Computed values

vanadium tungsten molybdenum silicide (VWMo₂Si₈) in Cmm2, (0 1 0) slab, film thickness 11.7 Å
functional: r2SCAN meta-GGA
work function: 4.51 eV

Co2Pt3 in I4/mmm, (110) surface, 7.6 Å film
functional: mBEEF
work function: 5.29 eV